First-principles data

With r²SCAN+rVV10, we obtain for cubic CuI (100) covered by zinc-blende ZnTe (100), lattice match 2 (remark: not checked against measurements) a valence band offset ΔE<sub>v</sub> (positive if lower in CuI) of -0.84 eV and a conduction band offset ΔE<sub>c</sub> (positive if lower in CuI) of -0.79 eV.